crystal; symmetry; theory; nearest neighbours (Ge–Se) [Å]; nearest neighbours (Na–Se) [Å]
Na4Ge2Se5; P-1; r²SCAN+rVV10; 2.32; 2.92